Calculated properties

formula, symmetry, system, method, remark, result
melilite-type Ba₂MgGe₂O₇, -, at 300 K, r2SCAN, -, frequency below which heat is carried (50%) 39 cm-1; frequency below which heat is carried (90%) 239 cm-1
SrRh₂As₂, P2₁/c, -, PBEsol, -, resistivity rise at 300 K 0.35 % per K; resistivity at 77 K 12 μΩ cm; resistivity of 8nm wire along best of three axes at 300 K 58 μΩ cm; current weighted mean free path at 300 K 5.2 nm; Drude lifetime at 300 K 12 fs; electronic thermal conductivity by Wiedemann Franz at 300 K 11 W/(m K)
ordered In₀.₂₅Ga₀.₇₅Se, P6₃mc, -, r2SCAN+rVV10, -, mean on site force constant (In) 152 N/m; mean on site force constant (Ga) 144 N/m; mean on site force constant (Se) 125 N/m
V₄SiTe₈, F-43m, -, r2SCAN+rVV10, has imaginary modes; without LO-TO splitting, top optical phonon 303 cm-1